First-principles data

Calculations on Li4RhIn in P21/m with r2SCAN yield a mean atomic volume of 15 Å3/atom.

With r2SCAN, we obtain for Fe7Rh in P-6m2 a mean atomic volume of 13 Å3/atom.